DFT-r2SCAN predicts that the $\mathrm{Zr_{Si}}$–$\mathrm{Zr_{Si}}$ center in alpha-quartz SiO$_{2}$ (P3$_{2}$21) (total spin moment of 0 μB in the 0 charge state and 1 μB in the -1 charge state, with a metastable structure in the -1 charge state) (remark: the same atoms are lower as another defect; the pair isn't bound at some charges; one vibration describes it poorly; from an extrapolated curve; such values missed their lab check) has an electron–phonon coupling strength (Huang–Rhys factor) in charge state -1, from the geometry of charge state 0 of 40.
DD-r²SCAN gives S on O's site in wurtzite ZnO (P63mc) (net spin 0 μB at charge +2 and 1 μB at charge +1) (remark: one charge is never the lowest (negative U); one vibration describes it poorly; from an extrapolated curve; such values missed their lab check) an electron–phonon coupling strength (Huang–Rhys factor) in charge state +2, from the geometry of charge state +1 of 36 and an electron–phonon coupling strength (Huang–Rhys factor) in charge state +1, from the geometry of charge state +2 of 92.
DFT-HSE06 predicts that the $\mathrm{S_{O}}$–$\mathrm{V_{Ga}}$ center in β-Ga$_{2}$O$_{3}$ (Ga site: 4-fold O coordination, mean distance 1.84 Å, O site: 3-fold Ga coordination, mean distance 1.87 Å, net moment 0 μB (q = +3) and 1 μB (q = +2)) (remark: it has rearranged away from the named sites; the same atoms are lower as another defect; one charge is never the lowest (negative U); one vibration describes it poorly; from an extrapolated curve; such values missed their lab check) has an electron–phonon coupling strength (Huang–Rhys factor) in charge state +2, from the geometry of charge state +3 of 69.
DD-r²SCAN predicts that the $\mathrm{Bi_{Si}}$–$\mathrm{Sb_{Si}}$ center in Si (N↑ − N↓ equivalent to 1 μB at q = +1 and 0 μB at q = 0) (remark: it has rearranged away from the named sites; the pair isn't bound at some charges; one vibration describes it poorly; from an extrapolated curve; such values missed their lab check) has an electron–phonon coupling strength (Huang–Rhys factor) in charge state 0, from the geometry of charge state +1 of 24.
DD-r²SCAN predicts that a vacancy of Ge in alpha-quartz GeO2 (P3121) (net spin 1 μB at charge -3 and 0 μB at charge -4) (remark: one charge is never the lowest (negative U); an unsure charge correction; one vibration describes it poorly; such values missed their lab check) has an electron–phonon coupling strength (Huang–Rhys factor) in charge state -3, from the geometry of charge state -4 of 160, an energy of the effective phonon mode at charge -3, 1D configuration coordinate for the -3/-4 transition of 16 meV, an electron–phonon coupling strength (Huang–Rhys factor) in charge state -4, from the geometry of charge state -3 of 48, an energy of the effective phonon mode at charge -4, 1D configuration coordinate for the -3/-4 transition of 28 meV, a spectral width of the emission at T = 0 K (e⁻ capture, initial q = -3) of 0.42 eV and a 0 K emission peak width (FWHM) for capture of a VBM hole by the -4 charge state of 0.51 eV.
DD-r²SCAN predicts that the $\mathrm{S_{O}}$ defect in rutile SnO$_{2}$ (total spin moment of 0 μB in the +2 charge state and 1 μB in the +1 charge state, with a metastable structure in the +2 charge state) (remark: one charge is never the lowest (negative U); a lower electronic state was found; one vibration describes it poorly; from an extrapolated curve; such values missed their lab check) has an electron–phonon coupling strength (Huang–Rhys factor) in charge state +1, from the geometry of charge state +2 of 96.